| compound | case | method | remark | result |
|---|---|---|---|---|
| adlayer of IrCp on Ir(100) | simulation cell of 1.86 nm² in the surface plane | optB88-vdW//rev-vdW-DF2 | not checked against measurements; a forced packing, past saturation | ΔEf per adsorbate at 5.4 nm^-2 vs. Ir(s), CH₄(g), H₂(g), mean 5.68 eV |
| atomic silicon overlayer on the rhodium (100) surface | simulation cell of 1.16 nm² in the surface plane | RPBE//rev-vdW-DF2 | - | average formation energy per adsorbate at a coverage of 0.9 nm⁻², relative to gas-phase SiH₄ and H₂ -1.85 eV; average formation energy per adsorbate at a coverage of 2.6 nm⁻², relative to gas-phase SiH₄ and H₂ -1.83 eV; average formation energy per adsorbate at a coverage of 5.2 nm⁻², relative to gas-phase SiH₄ and H₂ -1.74 eV; average formation energy per adsorbate at a coverage of 7.7 nm⁻², relative to gas-phase SiH₄ and H₂ -1.55 eV; average formation energy per adsorbate at a coverage of 13.8 nm⁻², relative to gas-phase SiH₄ and H₂ -1.01 eV; average formation energy per adsorbate at a coverage of 17.2 nm⁻², relative to gas-phase SiH₄ and H₂ -0.82 eV |
| OH/Ni₂Al₃(10-11) adlayer system with Al termination | simulation cell of 1.21 nm² in the surface plane | r2SCAN+rVV10//rev-vdW-DF2 | not checked against measurements; the surface itself rearranges | average formation energy per adsorbate at a coverage of 8.3 nm⁻², relative to gas-phase H₂O and H₂ -1.78 eV; average formation energy per adsorbate at a coverage of 12.4 nm⁻², relative to gas-phase H₂O and H₂ -1.74 eV |
| Me-amd adlayer on the Al-terminated (100) surface of NiAl | 1.49 nm² cell, Me-amd: N,N'-dimethylacetamidinate | RPBE//rev-vdW-DF2 | not checked against measurements; a forced packing, past saturation | coverage-dependent average formation energy per adsorbate, θ = 4.7 nm⁻², relative to CH₄, NH₃ and H₂ in the gas phase 6.05 eV |